First-principles data

r2SCAN+U gives Fe₂O₃(111) surface in Ia3̄, #206 (remark: with the H2O split) an adsorption energy for H₂O bound to a cationic metal or metalloid centre of -1.19 eV and a cation-site adsorption energy of CO relative to that of H₂O of 0.86 eV. r2SCAN gives the (100) surface of SrCoRuO5 in C2/c (on: cation) an adsorption energy for H₂O bound to a cationic metal or metalloid centre of -0.87 eV.